Calculated properties

MS2 predicts that CoCr in P4/mmm has a mean density of states in a window of roughly ±0.2 eV centred on E_F of 0.635 states/eV per atom and a ⟨v_F⟩ of 4.754 10⁵ m/s. DFT-r2SCAN predicts that ordered MgGeP₁.₅As₀.₅ in C2 has a formation energy of -0.39 eV/atom. DFT-r2SCAN predicts that Sc2Sn in P4/nmm has a volumetric mass density of 4.833 g/cm³, a mean nearest-neighbour (NN) spacing of 3.003 angstrom, a length of lattice vector a of 4.277 angstrom, a length of lattice vector c of 7.835 angstrom and a ⟨d_NN⟩ (Sn site, 9-fold coordination) of 3.051 angstrom. HSE06+D3 predicts that MoSe₂ in P-6m2 (at a pressure of 0.5 GPa) has a length of lattice vector a of 3.256 angstrom, a length of lattice vector c of 7.055 angstrom, a volumetric mass density of 6.509 g/cm³, a mean nearest-neighbour (NN) spacing of 2.504 angstrom, a shortest Se–neighbor distance in the first coordination shell of 2.504 angstrom and a longest Se bond length in the first coordination shell of 2.504 angstrom. In the lab, MoSe2 (P63/mmc) at ambient pressure shows a density of 6.9 g/cm³.